Calculated properties

Task: estimate the r2SCAN+rVV10 result for BaPb(BO3)2 [R-3].
Answer: density 5.66 g/cc, decomposition energy ΔEd (compound minus competing phases) 9 meV/atom and energy of cohesion 5.87 eV/atom

Task: estimate the HSE06 hybrid DFT result for Zr8O2N3 [R-3m].
Answer: density 7.00 g/cc and decomposition energy ΔEd (compound minus competing phases) 119 meV/atom